Q: What does DFT-r2SCAN give for Zn5SnSi (P4/mmm)?
A: The density of states within about 0.2 eV of the Fermi level is 0.289 states/eV per atom.

Task: estimate the vdW-DF2 result for intermetallic TaPt$_8$ (I4/mmm) ([100] axis strained uniaxially by -0.8%).
Answer: density of states within about 0.2 eV of the Fermi level 1.020 states/eV per atom, energy relative to the unstrained cell 0.555 meV/atom and uniaxial stress, positive in tension -1.196 GPa

Q: What does WC give for TiWIr6 (P4/mmm)?
A: The density of states within about 0.2 eV of the Fermi level is 0.375 states/eV per atom.

Q: What does DFT-r2SCAN give for intermetallic Mg$_5$PdIn (P4/mmm)?
A: The density of states within about 0.2 eV of the Fermi level is 0.318 states/eV per atom.

Q: What does optB88-vdW give for W$_2$AlSb$_3$ (tungsten aluminum antimonide) (P$\bar{4}$m2)?
A: The density of states within about 0.2 eV of the Fermi level is 0.842 states/eV per atom.

Q: What does DFT-HSE06 give for intermetallic Mn$_2$CoZn (P4mm) (under 10 GPa)?
A: The density of states within about 0.2 eV of the Fermi level is 0.269 states/eV per atom, the spin polarisation near the Fermi level is -3.95 % and the largest spin moment on one atom is 4.287 μB.

Task: estimate the DFT-PBEsol result for caesium graphite (P6/mmm).
Answer: density of states within about 0.2 eV of the Fermi level 0.218 states/eV per atom

Q: What does rSCAN give for SrAgSi$_3$ (strontium silver silicide) (I4mm) (in the SrAgGe$_3$ lattice)?
A: The density of states within about 0.2 eV of the Fermi level is 0.251 states/eV per atom.

Q: What does DFT-r2SCAN give for intermetallic Y$_2$RuZn$_2$ (I4/mmm) (in the Sc$_2$RuZn$_2$ lattice)?
A: The density of states within about 0.2 eV of the Fermi level is 0.348 states/eV per atom, the Drude plasma energy (mean over directions) is 4.556 eV, the Drude plasma energy (in the basal plane) is 3.668 eV, the Drude plasma energy (along c) is 5.947 eV, the resistivity times mean free path, ρλ (mean over directions) is 16.13 10⁻¹⁶ Ω m² and the resistivity times mean free path, ρλ (in the basal plane) is 24.97 10⁻¹⁶ Ω m².

Q: What does r2SCAN+SOC give for AuSnSb (gold tin antimonide) (P3m1)?
A: The density of states within about 0.2 eV of the Fermi level is 0.424 states/eV per atom and the mean Fermi velocity is 10.93 10⁵ m/s.

Q: What does DFT-HSE06 give for FeB-type titanium monosilicide (Pnma) (+1.6% (100) biaxial strain, out-of-plane dimension fixed)?
A: The density of states within about 0.2 eV of the Fermi level is 0.190 states/eV per atom, the energy relative to the unstrained cell is 8.920 meV/atom and the mean in-plane stress, positive in tension is 5.917 GPa.

Task: estimate the DFT-r2SCAN result for intermetallic Ti$_3$Sn (Pm$\bar{3}$m).
Answer: density of states within about 0.2 eV of the Fermi level 1.265 states/eV per atom and mean Fermi velocity 2.162 10⁵ m/s

Q: What does r2SCAN+SOC give for intermetallic MoCo$_3$ (Pm$\bar{3}$m)?
A: The density of states within about 0.2 eV of the Fermi level is 0.574 states/eV per atom, the largest spin moment on one atom is 0.525 μB and the largest orbital moment on one atom, in size is 0.016 μB.

Q: What does DFT-HSE06 give for intermetallic Ta$_3$In$_3$Al$_2$ (P$\bar{6}$2m)?
A: The density of states within about 0.2 eV of the Fermi level is 0.348 states/eV per atom, the shear modulus (Hill average) is 49.89 GPa, the Young's modulus (Hill average) is 132.8 GPa, the elastic constant C11 is 158.5 GPa, the elastic constant C12 is 109.3 GPa and the elastic constant C13 is 101.8 GPa.

Q: What does BLYP give for intermetallic Au$_2$NiSn (P4/mmm)?
A: The density of states within about 0.2 eV of the Fermi level is 0.848 states/eV per atom and the mean Fermi velocity is 3.851 10⁵ m/s.

Q: What does DFT-PBEsol give for Ge3C (P3m1) (-2.4% biaxial strain in the (10-10) plane)?
A: The density of states within about 0.2 eV of the Fermi level is 0.218 states/eV per atom, the mean Fermi velocity is 4.443 10⁵ m/s, the Drude plasma energy (mean over directions) is 3.265 eV, the energy relative to the unstrained cell is 12.46 meV/atom and the mean in-plane stress, positive in tension is -4.969 GPa.